First-principles data

## B6NP5 in Pmm2, no. 25, under biaxial strain of +3% in the (001) plane
DFT-LDA results
calculated smallest valence-to-conduction band gap at the same k-point: 0.738 eV

## Na4AlGa3O8 in P1
DFT (PBEsol) results
calculated smallest valence-to-conduction band gap at the same k-point: 3.228 eV